{"formula": "4H-CSi", "sg": "P63mc, no. 186", "case": "Si on the C site neighboring a H interstitial (Si_{C}–H_{i}), most stable geometry for each charge state", "xc": "r²SCAN", "remark": "not checked against measurements", "relaxation volume (charge +1, Fermi level at the valence band top) [Å³]": 16.1, "relaxation volume (charge +1, Fermi level at the conduction band bottom) [Å³]": 16.4, "slope of the formation energy with tensile biaxial strain in the (001) plane (charge +1, Fermi level at the valence band top) [meV/%]": -433, "slope of the formation energy with tensile strain under uniaxial stress along [100] (charge +1, Fermi level at the valence band top, minimum over orientations) [meV/%]": -177, "slope of the formation energy with tensile strain under uniaxial stress along [100] (charge +1, Fermi level at the valence band top, maximum over orientations) [meV/%]": -172}
{"formula": "rock salt NZr", "sg": "Fm-3m, no. 225", "case": "Ni substitutional on Zr (NiZr)", "xc": "PBEsol", "remark": "not checked against measurements", "relaxation volume [Å³]": -0.8, "slope of the formation energy with tensile biaxial strain in the (001) plane [meV/%]": 22, "slope of the formation energy with tensile strain under uniaxial stress along [100] [meV/%]": 9}